At the ωB97M-V//r2SCAN+rVV10 level, the reaction O-H* + MoO2Cl2 → O-MoO2Cl* + HCl at a full inhibitor layer of phenylphosphonic acid (bound by PhPO3H2 + OH* → PC6H6O3* + H2O; 3.4 per nm²) on amorphous SiO2 with 4.1 OH per nm² (1.45 nm² cell) (remark: not checked against measurements; a surface atom is drawn up, over an unknown barrier; one patch of a glass that a learned potential made; the slab has a lower form) shows an adsorbed-product state energy with respect to the isolated reactants of 0.56 eV and a reaction energy including product desorption, relative to the separated reactants of 0.41 eV.